Zr_Mo defect in a free-standing 2H-MoTe$_2$ monolayer
functional: r²SCAN+rVV10
remark: such values missed their lab check
transition level above valence band (+1/0): -0.14 eV
transition level below conduction band (+1/0): 1.32 eV
transition level relative to the vacuum level (+1/0): -5.22 eV
transition level above valence band (0/-1): 0.44 eV
transition level below conduction band (0/-1): 0.73 eV
transition level relative to the vacuum level (0/-1): -4.63 eV

CuAu-ordered GaAlAs2 (space group P-4m2), Mo on Ga's site, an ordered alloy
functional: G₀W₀@r²SCAN + r²SCAN relaxation energies
remark: less sure for a partly filled d or f shell; not converged with the cell's size; not checked against measurements
transition level above valence band (0/-1): 1.74 eV

S on Sn's site in free-standing monolayer 1T-SnS2
functional: r²SCAN+rVV10 + SOC
remark: such values missed their lab check
transition level above valence band (0/-1): 2.03 eV
transition level below conduction band (0/-1): -0.08 eV
transition level relative to the vacuum level (0/-1): -5.08 eV
transition level above valence band (-1/-2): 2.56 eV
transition level below conduction band (-1/-2): -0.60 eV
transition level relative to the vacuum level (-1/-2): -4.55 eV

Mn_Mo-V_Se defect pair in a free-standing 2H-MoSe$_2$ monolayer
functional: r²SCAN+rVV10
remark: such values missed their lab check
transition level above valence band (+1/0): 0.10 eV
transition level below conduction band (+1/0): 1.47 eV
transition level relative to the vacuum level (+1/0): -5.48 eV
transition level above valence band (0/-1): 1.11 eV
transition level below conduction band (0/-1): 0.46 eV
transition level relative to the vacuum level (0/-1): -4.47 eV

monoclinic HfO$_2$ (space group No. 14), Ru$_{Hf}$ defect
functional: DD-RSH-CAM
remark: not converged with the cell's size; less sure for a partly filled d or f shell; the carriers may be the host's own; a charge may not be stable
transition level above valence band (+3/+1): 0.69 eV
transition level below conduction band (+3/+1): 6.09 eV

Sb adatom on a freestanding InSe monolayer
functional: rev-vdW-DF2
remark: such values missed their lab check
transition level above valence band (+2/+1): -0.31 eV
transition level below conduction band (+2/+1): 1.77 eV
transition level relative to the vacuum level (+2/+1): -6.47 eV
transition level above valence band (+1/0): 0.99 eV
transition level below conduction band (+1/0): 0.47 eV
transition level relative to the vacuum level (+1/0): -5.17 eV

extra Bi atom in organosilicate glass (SiCOH) whose bridges are one-quarter CH$_2$, mean of per-cell minimum-energy sites
functional: r²SCAN+rVV10 on r²SCAN geometries
remark: not checked against measurements; the glass is a bond-switching model
transition level above valence band (+2/+1): 0.48 eV
transition level above valence band (+1/0): 1.93 eV
transition level above valence band (0/-1): 4.22 eV

Ge-I, Re$_{Ge}$ defect, μ$_{tot}$(q = 0) = 1 μB, μ$_{tot}$(q = -1) = 0 μB
functional: DD-r²SCAN
transition level above valence band (0/-1): 0.07 eV
transition level below conduction band (0/-1): 0.63 eV